First-principles data

Q: What does DFT-PBEsol give for Al3CuPt2 (Cmmm, no. 65)?
A: The V/N is 13.9 Å³/atom.

Q: What does OFR2 give for MgMo3 (Pm-3n, no. 223)?
A: The average DOS within approximately ±0.4 eV of the Fermi level is 0.834 states/eV per atom.

Task: estimate the PET-OMAD-S (machine-learned potential) result for ZnHgAs2P2 (C2) (1 + 1 superlattice).
Answer: heat of formation -0.01 eV atom⁻¹

Q: What does DFT-r2SCAN give for CrFeCoRu (I-4m2) (1 + 1 superlattice) (remark: doubtful)?
A: The net magnetic moment μ is 0.61 Bohr magnetons per atom.